Q: What does LDA give for monoclinic Hf₀.₅Zr₀.₅O₂, space group P21/c, with Al on 6.25% and Ta on 6.25% of cation sites (lattice-matched to the polar phase's (001) plane under -2% biaxial strain, own minimum-energy orientation, cation disorder from a single Hf₁₄Zr₁₄Al₂Ta₂O₆₄ SQS) (remark: not checked against measurements)?
A: The short lattice constant of the pseudocubic cell is 4.859 Å, the pseudocubic lattice parameter bpc, with apc ≤ bpc ≤ cpc is 5.089 Å and the max(apc, bpc, cpc) is 5.282 Å.